Simulation summary

Ba2LaTaO6 in R-3, Ac substituting for Ba, 1 in 8 by HSE (remark: doubtful: it includes the strain energy of another functional's geometry) -> substitutional energy 1.0 eV